At the PBE0-D3(BJ)//ωB97X-D3(BJ) level, the dipolar dissociation (DD) channel e⁻ + AsOCl2 → Cl⁻ + [AsOCl]⁺ + e⁻ (gas phase) (remark: not checked against measurements) shows a thermodynamic threshold (T = 0 K) of 8.54 eV.